Simulation summary

According to r²SCAN, tetragonal Zr2VFe5B2 (zirconium vanadium iron boride) (P4/mbm) has a B 2p orbital occupancy per atom of 2.7 and an occupied B 2p band center relative to the Fermi level of -3.73 eV.
According to r2SCAN+U, tetragonal bismuth ferrite (P4mm) has a Bi 6s orbital occupancy per atom of 1.8, a centroid of the occupied Bi 6s PDOS (E_VBM = 0) of -8.66 eV, a Bi 6p orbital occupancy per atom of 1.3, a centroid of the occupied Bi 6p PDOS (E_VBM = 0) of -3.64 eV, a Fe 3d orbital occupancy per atom of 5.7 and a centroid of the occupied Fe 3d PDOS (E_VBM = 0) of -5.24 eV.
At the r²SCAN level, Ti4Nb2Sn3C3 (C2/c) shows a Sn 5p orbital occupancy per atom of 2.8, an occupied Sn 5p band center relative to the Fermi level of -3.73 eV, a C 2p orbital occupancy per atom of 3.3 and an occupied C 2p band center relative to the Fermi level of -4.10 eV.
According to r2SCAN+U+rVV10, triclinic Fe7Sb10O18Br8 (P-1) has a Fe 3d orbital occupancy per atom of 6.2, a centroid of the occupied Fe 3d PDOS (E_VBM = 0) of -3.37 eV, a Sb 5s orbital occupancy per atom of 1.6, a centroid of the occupied Sb 5s PDOS (E_VBM = 0) of -6.85 eV, a Sb 5p orbital occupancy per atom of 1.5 and a centroid of the occupied Sb 5p PDOS (E_VBM = 0) of -4.24 eV.
At the r²SCAN level, K2YbP4O12 (I-4) shows a P 3p orbital occupancy per atom of 0.8, a centroid of the occupied P 3p PDOS (E_VBM = 0) of -10.05 eV, an O 2p orbital occupancy per atom of 4.6 and a centroid of the occupied O 2p PDOS (E_VBM = 0) of -8.37 eV.
According to r2SCAN+rVV10, orthorhombic Cs2LiGaBi2 intermetallic (Ibam) has a Cs 5p orbital occupancy per atom of 5.9, a centroid of the occupied Cs 5p PDOS (E_VBM = 0) of -9.79 eV, a Ga 4s orbital occupancy per atom of 1.2, a centroid of the occupied Ga 4s PDOS (E_VBM = 0) of -6.00 eV, a Ga 4p orbital occupancy per atom of 1.9 and a Bi 6s orbital occupancy per atom of 1.7.
According to r²SCAN, cubic Pd2AuZn intermetallic (Fm-3m) has a Pd 4d orbital occupancy per atom of 9.5, an occupied Pd 4d band center relative to the Fermi level of -2.77 eV, an Au 5d orbital occupancy per atom of 9.8, an occupied Au 5d band center relative to the Fermi level of -4.39 eV, a Zn 3d orbital occupancy per atom of 10 and an occupied Zn 3d band center relative to the Fermi level of -7.28 eV.
At the r²SCAN level, orthorhombic LaCuGa4 intermetallic (Cmcm) shows a La 5d orbital occupancy per atom of 2.4, an occupied La 5d band center relative to the Fermi level of -2.77 eV, a La 4f orbital occupancy per atom of 0.2, an occupied La 4f band center relative to the Fermi level of -1.52 eV, a Cu 3d orbital occupancy per atom of 9.6 and an occupied Cu 3d band center relative to the Fermi level of -3.92 eV.